Simulation summary

| compound | space group | theory | energy of mixing ΔE_mix (reference states: SnSi3 and SnGe3, both in space group Cm) [meV atom⁻¹] |
|---|---|---|---|
| ordered Sn0.25Si0.5Ge0.25 | Cm | DFT-LDA | 9.329 |